Task: estimate the hybrid DFT (HSE06) result for YZnIn2 (P4/mmm).
Answer: calculated E_g 0.0 eV

Task: estimate the hybrid DFT (HSE06) result for Rh3Si2 (C2/m).
Answer: calculated E_g 0.0 eV

Task: estimate the hybrid DFT (HSE06) result for Y2LiSb4 (P-4m2) (same cell size and shape as Y2ZnSb4).
Answer: calculated E_g 0.0 eV

Q: What does DFT (r2SCAN) give for Mg2CdZnS4 (R3m)?
A: The calculated E_g is 1.5 eV.

Task: estimate the r²SCANh result for Ba2Sr2Ti2Te7Se (P1) (at 4 GPa).
Answer: calculated E_g 1.3 eV

Q: What does HSE06+D3 give for NOClF4 (I4cm) (at 4.5 GPa)?
A: The calculated E_g is 4.0 eV.

Task: estimate the hybrid DFT (HSE06) result for GaAl4N2As3 (R3m) (-0.75% (0001) biaxial strain).
Answer: calculated E_g 0.0 eV

Q: What does hybrid DFT (HSE06) give for ScTiAu2 (Pmma) (remark: doubtful: the cell isn't fully relaxed)?
A: The calculated E_g is 0.0 eV.

Q: What does hybrid DFT (HSE06) give for CaLu2Ru (P4/mmm) (on the lattice of CaY2Ru)?
A: The calculated E_g is 0.0 eV.

Q: What does SCAN0 give for Ba3SrNb2O9 (P-3m1) ((10-10) plane strained biaxially by -4.5%, remaining dimensions unchanged)?
A: The calculated E_g is 5.6 eV.

Q: What does DD-r²SCANH give for Rb2KTlI4 (P2/m) (+1.2% uniaxial strain along [100])?
A: The calculated E_g is 5.6 eV.

Q: What does hybrid DFT (HSE06) give for α-AgGaO2 (+2% strain applied along the [11-20] axis)?
A: The calculated E_g is 2.0 eV.
When unstrained AgGaO2 (α, delafossite, R-3m) is measured, the band gap is 2.38 eV.